DFT results

Task: estimate the ωB97X-D3(BJ) result for a gas-phase ligand-exchange intermediate (reactants AlH(CH3)2 + Al(C2H5)3, products AlH(C2H5)(CH3) + Al(C2H5)2(CH3)) (on the singlet surface, new bonds made with the old ones still present).
Answer: entropy change from the isolated reactants at 298 K and 1 bar -204.8 J/(mol K), Al–Al distance (additional bond between the reactants) 2.54 Å, Mayer bond order of the additional Al–Al bond between the two reactants 0.21 and overall charge on the first reactant's atoms by Hirshfeld (stockholder) partitioning -0.02 e

Task: estimate the ωB97X-D3(BJ) result for the product complex for the gas-phase abstraction reaction RhF6 + H → RhF5 + HF (triplet state).
Answer: entropy change from the isolated reactants at 298 K and 1 bar -67.9 J/(mol K), overall charge on the first reactant's atoms by Hirshfeld (stockholder) partitioning -0.26 e and net spin population on the first reactant fragment 2.00

Q: What does ωB97X-D3(BJ) give for the product complex of the gas-phase protolysis Rh(C2H4)2Cp + HI → Rh(C2H4)2I + CpH (singlet spin state)?
A: The entropy change from the isolated reactants at 298 K and 1 bar is -160.5 J/(mol K) and the overall charge on the first reactant's atoms by Hirshfeld (stockholder) partitioning is 0.30 e.

Q: What does ωB97X-D3(BJ) give for the reactant complex (RC) of the protolysis Zn(CH3)2(g) + N2H4(g) → Zn(NH2NH)(CH3)(g) + CH4(g) (singlet spin state)?
A: The entropy change from the isolated reactants at 298 K and 1 bar is -129.9 J/(mol K) and the overall charge on the first reactant's atoms by Hirshfeld (stockholder) partitioning is -0.16 e.

Q: What does ωB97X-D3(BJ) give for the reactant complex of the gas-phase oxidative addition Rh(C2H4)(acac) + NH3 → RhH(C2H4)(acac)(NH2) (singlet; acac: acetylacetonate)?
A: The entropy change from the isolated reactants at 298 K and 1 bar is -151.6 J/(mol K) and the overall charge on the first reactant's atoms by Hirshfeld (stockholder) partitioning is -0.23 e.

Q: What does ωB97X-D3(BJ) give for the reactant complex of the gas-phase addition MoO2Cl2 + CH3OH → MoO(CH3O)(OH)Cl2 (singlet)?
A: The entropy change from the isolated reactants at 298 K and 1 bar is -151.3 J/(mol K) and the overall charge on the first reactant's atoms by Hirshfeld (stockholder) partitioning is -0.15 e.

Task: estimate the ωB97X-D3(BJ) (ωB97X-V for some structures) result for the product complex of the gas-phase reaction CoCp(CO)2 + SiH(NH2)3 → CoH(CO)2 + Si(NH2)3(cyclo[CHCHCHCHCH]) (singlet; second reactant: a molecular model of a hydride on nitride; surface modeled: silicon nitride).
Answer: entropy change from the isolated reactants at 298 K and 1 bar -205.7 J/(mol K)

Task: estimate the ωB97X-D3(BJ) result for the reactant complex of the gas-phase oxidative addition Rh(acac)(CO) + CH3CH2I → Rh(C2H5)(acac)I(CO) (singlet; acac: acetylacetonate).
Answer: entropy change from the isolated reactants at 298 K and 1 bar -169.8 J/(mol K) and overall charge on the first reactant's atoms by Hirshfeld (stockholder) partitioning -0.22 e

Q: What does ωB97X-D3(BJ) give for a gas-phase ligand-exchange intermediate (reactants Ir(CH2CHCH2)(CO)3 + Si2H6, products IrH(CO)3 + CH2CHCH2SiH2SiH3) (singlet, containing the reactant's Ir–C bond and the product's Ir–H bond but no other reacting bond)?
A: The entropy change from the isolated reactants at 298 K and 1 bar is -152.8 J/(mol K), the r(Ir–Si) for the extra bond linking the two reactants is 2.41 Å, the Mayer bond order (MBO) of the additional Ir–Si bond linking the reactants is 0.70 and the overall charge on the first reactant's atoms by Hirshfeld (stockholder) partitioning is 0.16 e.

Q: What does ωB97X-D3(BJ) give for the reactant complex of the gas-phase ligand exchange Al(CH3CH(CH3)O)(CH3)2 + AlCl3 → Al(CH3)2Cl + Al(CH3CH(CH3)O)Cl2 (singlet)?
A: The entropy change from the isolated reactants at 298 K and 1 bar is -201.6 J/(mol K), the Al–Al distance (additional bond between the reactants) is 2.78 Å, the Mayer bond order of the additional Al–Al bond between the two reactants is 0.15, the r(C–Al) for the extra bond linking the two reactants is 2.04 Å, the Mayer bond order (MBO) of the additional C–Al bond linking the reactants is 0.75 and the overall charge on the first reactant's atoms by Hirshfeld (stockholder) partitioning is 0.09 e.

Q: What does ωB97X-D3(BJ) give for the encounter complex for gas-phase conversion of Ta(CH3)3Cl2 and BH3 into TaH(CH3)2Cl2 and BH2CH3 by ligand exchange (singlet spin state)?
A: The entropy change from the isolated reactants at 298 K and 1 bar is -159.0 J/(mol K), the r(Ta–B) for the extra bond linking the two reactants is 2.77 Å, the Mayer bond order (MBO) of the additional Ta–B bond linking the reactants is 0.17, the r(Cl–B) for the extra bond linking the two reactants is 1.93 Å, the Mayer bond order (MBO) of the additional Cl–B bond linking the reactants is 0.72 and the overall charge on the first reactant's atoms by Hirshfeld (stockholder) partitioning is 0.20 e.

Q: What does ωB97X-D3(BJ) give for the reactant complex of the gas-phase abstraction Ni(tmeda)Cl2 + OH → Ni(CH3N(CH3)CH2CHN(CH3)CH3)Cl2 + H2O (doublet; tmeda: tetramethylethylenediamine) (remark: spin-contaminated)?
A: The entropy change from the isolated reactants at 298 K and 1 bar is -176.2 J/(mol K), the r(Ni–O) for the extra bond linking the two reactants is 1.81 Å, the Mayer bond order (MBO) of the additional Ni–O bond linking the reactants is 0.91, the overall charge on the first reactant's atoms by Hirshfeld (stockholder) partitioning is 0.22 e and the net spin population on the first reactant fragment is 1.04.

Q: What does ωB97X-D3(BJ) give for the reactant complex (RC) of the protolysis AlF3(g) + N2H4(g) → Al(NH2NH)F2(g) + HF(g) (singlet spin state)?
A: The entropy change from the isolated reactants at 298 K and 1 bar is -145.5 J/(mol K) and the overall charge on the first reactant's atoms by Hirshfeld (stockholder) partitioning is -0.35 e.

Q: What does ωB97X-D3(BJ) (ωB97X-V for some structures) give for a gas-phase ligand-exchange intermediate (reactants MoOF4 + Al(CH3)3, products MoO(CH3)F3 + Al(CH3)2F) (on the singlet surface, new bonds made with the old ones still present)?
A: The entropy change from the isolated reactants at 298 K and 1 bar is -170.9 J/(mol K).

Task: estimate the ωB97X-D3(BJ) result for the reactant complex of the gas-phase ligand exchange WO2Cl2 + Zn(C2H5)2 → WO2(C2H5)Cl + Zn(C2H5)Cl (singlet).
Answer: entropy change from the isolated reactants at 298 K and 1 bar -168.9 J/(mol K) and overall charge on the first reactant's atoms by Hirshfeld (stockholder) partitioning 0.08 e

Task: estimate the ωB97X-D3(BJ) result for the reactant complex of the gas-phase ligand exchange Nb((CH3)3CN)(N(CH3)2)3 + AlH3 → NbH((CH3)3CN)(N(CH3)2)2 + AlH2(N(CH3)2) (singlet).
Answer: entropy change from the isolated reactants at 298 K and 1 bar -166.2 J/(mol K), r(Nb–Al) for the extra bond linking the two reactants 2.87 Å, Mayer bond order (MBO) of the additional Nb–Al bond linking the reactants 0.25, r(N–Al) for the extra bond linking the two reactants 1.90 Å, Mayer bond order (MBO) of the additional N–Al bond linking the reactants 0.73 and overall charge on the first reactant's atoms by Hirshfeld (stockholder) partitioning 0.26 e